Calculated properties

| crystal | space group | system | theory | remark | result |
|---|---|---|---|---|---|
| Ca$_2$Pd$_3$Ga intermetallic | R$\bar{3}$m | - | hybrid DFT (HSE06) | - | elastic stiffness coefficient c$_{33}$ 167.4 GPa; elastic stiffness coefficient c$_{44}$ 21.75 GPa; Hill-averaged Poisson ratio 0.323 |
| LaPdGa | P-6m2 | neutral H interstitial, 36-atom cell, from the pure elements | hybrid DFT (HSE06) | doubtful: it includes the strain energy of another functional's geometry | defect formation enthalpy ΔH$_f$ -0.32 eV |
| VCoPtPd intermetallic | I$\bar{4}$m2 | (100) facet, 9.3-Å-thick slab | DFT (PBEsol) | doubtful | mean NN distance 2.570 angstrom; distance between the top and bottom atomic planes of the slab 7.629 angstrom; shortest nearest-neighbor distance 2.522 angstrom |
| AuAlS2 | R-3m | neutral Ar interstitial, 64-atom cell | r²SCAN+SOC | - | calculated largest E$_g$ near the Fermi energy 1.542 eV; calculated energy gap between occupied and unoccupied states 1.542 eV |
| pyrite IrO$_2$ | - | cobalt substituting for iridium, 1 of 16 replaced | hybrid DFT (HSE06) | - | density of states within about 0.4 eV of the Fermi energy 0.493 states/eV per atom |
| Cu$_2$SiSe$_3$(010) slab | Imm2 | 11.5-Å-thick slab | hybrid DFT (HSE06) | - | ionization potential 5.00 eV |
| sodium copper zirconium sulfide Na$_2$Cu$_2$ZrS$_4$ | C2/m | (001) facet, 19.5-Å-thick slab | DFT (PBEsol) | - | workfunction 2.62 eV |
| Pd$_2$NiAu intermetallic | P4/mmm | (110) facet, 3.9-Å-thick slab | hybrid DFT (HSE06) | - | maximum atom-resolved spin moment 1.522 μ_B |
| barium indium arsenide BaIn$_2$As$_2$ | P2/m | carbon substituting for arsenic (site 2 of 4), 1 of 16 replaced | hybrid DFT (HSE06) | - | calculated largest E$_g$ near the Fermi energy 0.447 eV; calculated energy gap between occupied and unoccupied states 0.000 eV |
| Mo | - | substitutional titanium atom, 1 of 32 replaced | DFT (LDA) | - | density of states within about 0.4 eV of the Fermi energy 0.616 states/eV per atom |
| calcium aluminum oxide CaAl$_2$O$_4$ | P2$_1$/m | hydrogen substituting for oxygen (site 3 of 4), doped with 6.25% hydrogen | DFT (PBEsol) | - | calculated largest E$_g$ near the Fermi energy 4.665 eV |
| zirconium nickel silicide Zr$_3$Ni$_4$Si$_2$ | P$\bar{6}$2m | (10$\bar{1}$0) facet, 21.8-Å-thick slab | r²SCAN+rVV10 | - | surface energy per unit area 2.54 J/m^2 |